Computed values

## C$_{3}$Ge$_{2}$Si$_{4}$Sn [P3m1]
MACE-MPA-0 (machine-learned potential) results
softest optical mode frequency at q = 0 (negative if unstable): 19.12 cm⁻¹